DFT-r2SCAN predicts that an oxygen–aluminum defect pair (O_i–Al_Ga) in β-Ga2O3 (in its lowest form at each charge) (remark: not checked against measurements) has a relaxation volume (charge state -2, electron reservoir at the VBM) of 6.4 Å^3, a relaxation volume (charge state -2, electron reservoir at the CBM) of -8.1 Å^3, a dΔE_f/dε for (001) in-plane biaxial strain (positive in tension), q = -2, εF = 0 at the VBM of -40 meV/% and a linear coefficient of E_f(ε) for uniaxial stress in the [100] direction, ε > 0 in tension, charge state -2, εF at the VBM of 110 meV/%. LAK on r2SCAN geometries predicts that a Zn atom (neighbours O at 1.94, 1.97, 2.02 and 2.06 Å; H at 1.81 Å; nearest metal Ga at 2.85 Å; 1.81 Å from the defect) at interstitial H (charge 0; as H on metal; nearest metals Zn at 1.8 Å, Zn at 1.9 Å, Ga at 2.5 Å, Zn at 2.8 Å and Ga at 3.2 Å) in amorphous InGaZnO4 (cooled at 3 K/ps) (remark: a learned potential made the glass; the structure isn't a minimum in HSE06; this form is never the stable one in HSE06) has a s-channel spin population in the atom's projector augmented-wave sphere of -0.015 electrons, a p component of the local spin magnetization in the PAW sphere of -0.009 electrons and a d spin density integrated over the atom's PAW sphere of 0.085 electrons.